Within rVV10, Au2SnF8 [No. 2] (remark: doubtful) is found to have a hole mass (harmonic mean over directions) of 5.683 m_e. Within r2SCAN, Ga5Sb3Se3 [No. 25] is found to have a hole mass (harmonic mean over directions) of 0.206 m_e, a shear modulus (Hill average) of 21.95 GPa, a Young's modulus (Hill average) of 55.22 GPa, a Poisson's ratio (Hill average) of 0.258, a longitudinal speed of sound in a polycrystal of 3.631 km/s and a transverse speed of sound in a polycrystal of 2.073 km/s. Within r2SCAN, AlGaIn2Te4 [No. 5] is found to have a hole mass (harmonic mean over directions) of 0.654 m_e. Within r2SCAN+D3(BJ), Bi2Sb4Se9 [No. 2] is found to have a hole mass (harmonic mean over directions) of 0.224 m_e and an energy of mixing from Bi2Se3 and Sb2Se3 in the R-3m structure of -1.678 meV/atom. CaH4O2BrCl [No. 8] was studied in WC, where its hole mass (harmonic mean over directions) equals 1.783 m_e and its energy of mixing from CaH4O2Br2 and CaH4O2Cl2 in the C2/m structure equals 1.877 meV/atom. CsAsH [No. 12] was studied in LDA (remark: doubtful: the gap is so narrow that the bands may be inverted), where its hole mass (harmonic mean over directions) equals 0.458 m_e. Ca3SeC3 [No. 187] was studied in r2SCAN+D3(BJ)-ATM, where its hole mass (harmonic mean over directions) equals 0.659 m_e. Within r2SCAN, In2Ca2LiNaF12 [No. 143] (remark: doubtful) is found to have a hole mass (harmonic mean over directions) of 5.806 m_e.